- monoclinic VK$_2$CsBr$_8$ (space group P2/m): r2SCAN+rVV10 K quadrupolar coupling magnitude 1.48 MHz, maximum potassium nuclear quadrupole resonance (NQR) frequency 0.745 MHz, principal component of the electric field gradient at the vanadium site 7.69 ×10²¹ V/m², electric field gradient asymmetry η at the vanadium nucleus 0.25, V quadrupolar coupling magnitude 9.67 MHz, maximum vanadium nuclear quadrupole resonance (NQR) frequency 2.06 MHz
- Ag2InGaTe4 (space group I-4): r2SCAN+rVV10 Ga quadrupolar coupling magnitude 0.696 MHz, maximum gallium nuclear quadrupole resonance (NQR) frequency 0.348 MHz, principal component of the electric field gradient at the tellurium site -26.9 ×10²¹ V/m², electric field gradient asymmetry η at the tellurium nucleus 0.77
- tetragonal Rb$_2$CsHTe (space group P4/mmm): r2SCAN+rVV10 Rb quadrupolar coupling magnitude 11.2 MHz, maximum rubidium nuclear quadrupole resonance (NQR) frequency 5.60 MHz, principal component of the electric field gradient at the hydrogen site 0.006 ×10²¹ V/m², electric field gradient asymmetry η at the hydrogen nucleus 0.00, H quadrupolar coupling magnitude 0.0004 MHz, maximum hydrogen nuclear quadrupole resonance (NQR) frequency 0.0003 MHz
- monoclinic Tl$_3$NaCs$_2$I$_6$ (space group C2/m): r2SCAN+rVV10 Na quadrupolar coupling magnitude 0.672 MHz, maximum sodium nuclear quadrupole resonance (NQR) frequency 0.367 MHz